Calculated properties

Calculations on the In–Mn complex (In(Ga)–Mn(Ga)) in wurtzite gallium nitride [P6_3mc] (charge +1, spin 3/2, about C1 symmetry, nucleus: N with 1 Mn at 1.88 Å and 3 Ga at 1.99 to 2.01 Å, 1.88 Å from the atom with the most spin) with DD-PBE0 on HSE06 geometries yield an isotropic ¹⁴N hyperfine coupling a of -2.82 MHz, an axial ¹⁴N hyperfine coupling b (A∥ = a + 2b) of -1.93 MHz, a quadrupole coupling eQVzz/h of ¹⁴N of 1.21 MHz and a net spin on the atom (in its Voronoi cell) of -0.060 electrons. Calculations on the Ca–vacancy complex (Ca(Al)–V(N)) in wurtzite aluminum nitride [P6_3mc] (charge +1, spin 1/2, about Cs symmetry, nucleus: N with 4 Al at 1.85 to 1.93 Å, 1.85 Å from the atom with the most spin, mean of 2 alike) with HSE06 yield an isotropic ¹⁴N hyperfine coupling a of 4.94 MHz, an axial ¹⁴N hyperfine coupling b (A∥ = a + 2b) of 1.05 MHz, a quadrupole coupling eQVzz/h of ¹⁴N of 0.57 MHz, a field-gradient asymmetry η of 0.57, a net spin on the atom (in its Voronoi cell) of 0.020 electrons and a net s spin on the atom (in its PAW sphere) of 0.002 electrons. With r2SCAN on HSE06 geometries, we obtain for Ni on B's site in BN [F-43m] (charge +1, spin 1, about Cs symmetry, nucleus: N with 3 B at 1.53 to 1.55 Å and 1 Ni at 1.77 Å, 1.77 Å from the atom with the most spin) (remark: in a test radical the isotropic part was over 25% off the all-electron value) an isotropic ¹⁴N hyperfine coupling a of 11.0 MHz and an axial ¹⁴N hyperfine coupling b (A∥ = a + 2b) of 7.32 MHz.